Computed values

With SOGGA, we obtain for a slab model of the (100) surface of FeCo4Ge (about 15 Å thick (on the ordered crystal's own axes), with Pt for the outermost Co) an electron work function of 5.12 eV.
With r2SCAN+SOC, we obtain for a (101)-oriented tetragonal BaPt4Al4 surface (space group I4/m) (8.2 Å film) an electron work function of 3.98 eV.
Calculations on a neutral tellurium vacancy defect in a sheet of Ti2SiAsTe2 (24-atom cell) with HISS (remark: doubtful) yield an electron work function of 4.76 eV.
With HSE06, we obtain for the (001) surface of Ru2Ni (space group Cmcm) (6.3 Å film) an electron work function of 5.15 eV.
Calculations on the (11-20) surface plane of rhombohedral palladium(II) selenide (PdSe) (space group R3m) (5.3 Å film) with r2SCAN yield an electron work function of 5.28 eV.
With r2SCAN, we obtain for a (110)-oriented tetragonal Sc5Pd4Zn surface (space group P4/mmm) (4.6 Å film) an electron work function of 3.49 eV.
With HISS, we obtain for a (001)-oriented cubic PdSbF6 surface (space group Fm-3m) (12.5 Å film) an electron work function of 6.32 eV.
With LDA, we obtain for a (311)-oriented L12 NbRu3 surface (4.6 Å film) an electron work function of 4.41 eV.
Calculations on a slab model of the (101) surface of ZrTiAg (about 10 Å thick) with PBEsol yield an electron work function of 3.87 eV.
Calculations on a neutral Se-on-Ta antisite in a sheet of TaSe2 (36-atom cell) with PBEsol yield an electron work function of 5.37 eV.
With r2SCAN, we obtain for the (311) surface of L12 FePd3 (space group Pm-3m) (4.6 Å film) an electron work function of 4.71 eV.
With HISS, we obtain for a slab model of the (001) surface of RuNiSi (about 10 Å thick (on the ordered crystal's own axes), with Ir for the outermost Ni) an electron work function of 4.91 eV.